{"compound": "α-cristobalite SiO2 (101) with silanol number αOH = 4.9 nm⁻² (single silanols)", "system": "O atom (in C10H12HfLaO3; bonded to H and Hf; accepting an H bond from O) of the adsorbed product of the step Hf-O-H* + LaCp3 → Hf-O-La(C5H5)2* + CpH (earlier: HfCl4 binds at O-H and loses Cl as HCl, then H2O replaces the grafted group's Cl with OH, releasing HCl (three times)), areal coverage of 0.61 per square nanometer", "method": "r2SCAN ΔSCF on r2SCAN+rVV10 geometries", "remark": "not checked against measurements; the product may have lower forms", "XPS chemical shift of O 1s vs. O bonded to 2 H in H2O(g) [eV]": -2.24, "ΔBE_initial(O 1s) vs. O bonded to 2 H in H2O(g) [eV]": 0.39, "final-state contribution to the O 1s core-level shift relative to O bonded to 2 H in gas-phase H2O [eV]": -2.63}
{"compound": "InGaZnO4 in a low-density amorphous state at 5.24 g/cm³", "system": "In atom (bonded to 5 O at 2.02 to 2.24 Å), sample 3, generated by quenching, no defect introduced", "method": "r2SCAN with semicore states", "remark": "such values missed their lab check, which had only other elements; a learned potential made the glass", "quadrupole coupling constant C_Q of ¹¹⁵In [MHz]": -201}
{"compound": "(001)-oriented monoclinic HfO2 after surface hydroxylation (7.6 × 10¹⁴ OH/cm² in bridging sites)", "system": "C atom (in C5H7O2; bonded to 3 H and C; one of 2 alike) of reacted acetylacetone (enol) (split into C5H7O2 (on Hf) and H (on O)), areal coverage of 0.95 per square nanometer", "method": "r2SCAN+rVV10", "remark": "other products may be lower", "d(C–H) [Å]": 1.09, "interatomic distance between bonded C atoms [Å]": 1.50, "vertical position with respect to the top non-H surface atom prior to adsorption [Å]": 2.4}
{"compound": "amorphous phase of In-Ga-Zn-O with 1:3:6 cation stoichiometry", "system": "H atom (neighbours Ga at 1.77 Å (which has 3 O), Zn at 1.86 Å (3 O), Zn at 2.02 Å (3 O); nearest O at 2.70 and 2.73 Å) at an O vacancy holding one H (charge 0; as H on metal; the missing O was bonded to 1 Ga and 3 Zn; nearest metals Ga at 1.8 Å, Zn at 1.9 Å, Zn at 2.2 Å, Zn at 2.7 Å and Zn at 3.3 Å)", "method": "LAK on r2SCAN geometries", "remark": "not checked against measurements; a learned potential made the glass; this form is never the stable one in HSE06", "Fermi contact term of the ¹H hyperfine interaction [MHz]": 3.8, "smallest-magnitude principal value of the ¹H hyperfine tensor [MHz]": 3.0, "principal hyperfine parameter Aii of ¹H (second largest in magnitude) [MHz]": 3.1, "¹H hyperfine interaction along the principal axis of strongest coupling [MHz]": 5.3}
{"compound": "the reaction SiBr2N(CH3)2* → N(CH3)2* + SiBr2* on Si-terminated TaSi2(10-12)", "method": "rev-vdW-DF2", "remark": "not checked against measurements", "energy change of the surface reaction, each species adsorbed on its own [eV]": 0.22}
{"compound": "a-Al2O3 with an OH site density of 7.2 sites/nm²", "system": "reaction O-H* + MoO2Br2 → O-MoO2Br* + HBr, cell footprint 1.11 nm²", "method": "ωB97M-V//r2SCAN+rVV10", "remark": "r2SCAN+rVV10 missed its lab check on barriers; includes a surface proton's move; one patch of a glass that a learned potential made; other bonds change too; the slab has a lower form", "activation barrier from the adsorbed state [eV]": 0.87}
{"compound": "single Co adatom on the Os(0001) surface", "method": "r2SCAN+rVV10", "remark": "this method missed its lab check on metal adatoms", "atomic adsorption energy with respect to the isolated atom (negative means binding) [eV]": -4.336}
{"compound": "the reaction MoO2I2(g) + 3/2 Si2H6(g) → Mo(s) + SiI2(g) + 2 SiO(g) + 9/2 H2(g)", "method": "RPBE//rev-vdW-DF2", "remark": "this method missed its lab check, putting depositions too far uphill", "electronic contribution to the reaction energy [eV]": 3.33, "Gibbs free energy of reaction at 200 °C and 1 bar partial pressure of each gas [eV]": 0.13, "Gibbs free energy of reaction at 300 °C and 1 bar partial pressure of each gas [eV]": -0.48, "Gibbs free energy of reaction at 400 °C and 1 bar partial pressure of each gas [eV]": -1.09}
{"compound": "surface reaction CH3CH(CH3)NCHCNC(CH3)CH3* + O* ⟶ CH3CH(CH3)NCHCNC(CH2)CH3* + OH* on the Ni(111) slab", "method": "harmonic transition-state theory on optB88-vdW//rev-vdW-DF2", "remark": "the same calculation in rev-vdW-DF2 missed its lab check on barriers", "log10 of the site-normalized forward rate constant in s⁻¹ at unit coverages, 200 °C": 4.5, "log10 of the site-normalized forward rate constant in s⁻¹ at unit coverages, 300 °C": 5.8, "log10 of the site-normalized forward rate constant in s⁻¹ at unit coverages, 400 °C": 6.8, "log10 of the reverse rate constant in s⁻¹ at 300 °C, per site at unit coverages": 9.4}
{"compound": "H-covered Si(001)-2×1, strained by −3.0% in its plane", "system": "reaction H* + H* → H2(g) (recombinative desorption) at the two atoms of one dimer (Si-H and Si-H), 2.22 nm² cell", "method": "transition-state theory on r2SCAN+rVV10", "remark": "this method missed its lab check on barriers", "log10 k (k in s⁻¹) at 400 °C": -6.2, "log10 k (k in s⁻¹) at 600 °C": -1.7, "log10 k (k in s⁻¹) at 800 °C": 1.1, "log10 k (k in s⁻¹) at 1000 °C": 3.1}
{"compound": "the reaction cyclo[CCH(O)CHCCHCH]* → CHCCHCHCCHO* on W(110)", "method": "harmonic transition-state theory on r2SCAN+rVV10//rev-vdW-DF2", "remark": "the same calculation in rev-vdW-DF2 missed its lab check on barriers", "log10(kf/s⁻¹) at 200 °C": 11.2, "log10(kf/s⁻¹) at 300 °C": 11.6, "log10(kf/s⁻¹) at 400 °C": 11.9, "log10 of the reverse rate constant in s⁻¹ at 300 °C": -5.4}
{"compound": "clean copper (111) surface", "system": "reaction C2H5S* + H2 → EtSH + H* at a full inhibitor layer of ethanethiol (bound by EtSH → C2H5S* + ½ H2; 6.1 per nm²), 1.48 nm² periodic slab, gas held at 10 Pa", "method": "transition-state theory on rev-vdW-DF2//r2SCAN+rVV10", "remark": "r2SCAN+rVV10 missed its lab check on layers' densities and losses; a higher saddle may lie on the way", "Arrhenius activation energy for reaction from the adsorbed state (250 °C) [eV]": 0.93, "base-10 logarithm of the unimolecular rate constant from the adsorbed state in s⁻¹ at 250 °C": -0.1, "log10 of the backward rate constant (s⁻¹) at 250 °C": 9.1, "log10 of the reaction probability per impingement at T = 250 °C": -11.6}
{"compound": "bare Ru(0001)", "system": "C atom (in CH3; bonded to 3 H, and to 3 Ru of the surface) of reacted AlMe2(OiPr) (split into C4H10AlO (on Ru) and CH3 (on Ru)), coverage 0.99 per nm²", "method": "RPBE ΔSCF on r2SCAN+rVV10 geometries", "remark": "its lab check passed, but had no case like this; other products may be lower", "C 1s BE (vs. EF, one-point calibration to experiment) [eV]": 284.22}
{"compound": "gas-phase DI channel e⁻ + WSF2 → 2e⁻ + WF2⁺ + S", "method": "ωB97M-V//ωB97X-D3(BJ)", "remark": "not checked against measurements", "reaction threshold energy from thermochemistry at 0 K [eV]": 13.85}
{"compound": "Pb2ZrTiO6", "space_group": "R3m", "system": "interstitial Cu", "method": "r2SCAN with HSE06 band edges", "remark": "a lower state may be missing; a charge may not be stable; less sure for a partly filled d or f shell; the host's gap is unsure", "(+/-) thermodynamic transition level above the valence band edge [eV]": 3.58, "(+/-) thermodynamic transition level below the conduction band edge [eV]": 0.30}
{"compound": "adsorbate-free Si(001)-(2×1)", "system": "reaction SiH3CH3(g) → SiH2CH3* + H* (dissociative adsorption) at neighbouring atoms of two dimers in one row (bare Ge and bare Ge), cell cross-section 2.36 nm² parallel to the surface", "method": "transition-state theory on r2SCAN+rVV10", "remark": "this method missed its lab check on barriers; a state with two lone dangling bonds may have a lower, spin-polarized form", "log₁₀ of the first-order rate constant for reaction from the adsorbed state, in s⁻¹, at 800 °C": 9.4, "log₁₀ of the first-order rate constant for reaction from the adsorbed state, in s⁻¹, at 1000 °C": 9.9}
{"compound": "B interstitial in an Mo(110)-electroded amorphous Al2O3 stack", "system": "1.6 angstrom from the electrode's outer atomic plane at interface no. 1, 8.9×10¹³ per square centimetre", "method": "LAK", "remark": "one site in one model; unstable Bader basins", "defect-to-electrode electron transfer (Bader charge analysis)": -0.93, "Bader charge on B [e]": -2.32}
{"compound": "gaseous InF3(py)", "system": "py: pyridine", "method": "PBE0-D3(BJ)", "shortest In-F bond in the coordination sphere of the central atom [Å]": 1.947, "maximum In-F distance between the central atom and its ligands [Å]": 1.957, "coordination bond length In-N, central atom to ligand [Å]": 2.232, "IAO partial charge of the central In atom [e]": 1.59, "Bader charge of the central In atom [e]": 2.05}
{"compound": "NiAl", "space_group": "Pm-3m", "system": "in compression along [111], other stresses relaxed", "method": "r²SCAN", "lowest phonon frequency at 8% compressive strain (small-supercell wavevectors, translational modes excluded, negative if imaginary) [THz]": 2.57, "lowest phonon frequency at 10% compressive strain (small-supercell wavevectors, translational modes excluded, negative if imaginary) [THz]": 1.82}
{"compound": "the gas-phase reaction SiMe3(OEt) + HF → SiMe3F + EtOH", "method": "ωB97M(2)//PBE0-D3(BJ)", "remark": "not checked against measurements; the barrier from the reactants' complex may be much higher", "ΔH‡ (298 K), one step, relative to separated reactants [kJ mol⁻¹]": 70.6}
{"compound": "stepwise complex formation [PtCl5(H2O)]⁻ + Cl⁻ ⇌ [PtCl6]²⁻ + H2O in water", "method": "ωB97M-V/SMD//B3LYP-D4 with no outer waters", "remark": "this method missed its lab check; the method's mean absolute error on like measurements is 8.1 log units", "log K for binding at 25 °C": 8.8, "standard-state reaction Gibbs free energy (25 °C) [kJ mol⁻¹]": -50.4}
{"compound": "scandium-doped wurtzite GaN (25% of cation sites)", "system": "(0001)-oriented film at 0% biaxial strain, single Ga36Sc12N48 special quasirandom structure, lowest unconstrained polarization-switching path found for 48 formula units", "method": "r2SCAN+rVV10", "remark": "not checked against measurements", "energy barrier for polarization reversal [meV per formula unit]": 97.1}
{"compound": "product complex of the gas-phase reaction Hf(N(CH3)2)3Cp + HOSiH2OSiH2OH → Hf(OSiH2OSiH2OH)(N(CH3)2)2Cp + HN(CH3)2", "system": "singlet; second reactant: a molecular model of a pair of neighbouring silanols; surface modeled: silica", "method": "ωB97M-V//ωB97X-D3(BJ)", "remark": "not checked against measurements", "enthalpy change from the free reactants at 298 K [kJ mol⁻¹]": -183.5}
{"compound": "an isolated pair of neutral Ge and Se atoms", "system": "lowest electronic state found, head-on collision, by centre-of-mass energy", "method": "scalar-relativistic r2SCAN", "remark": "not checked against measurements", "closest-approach distance at 1000 eV [Å]": 0.595, "closest-approach distance at 3000 eV [Å]": 0.4142}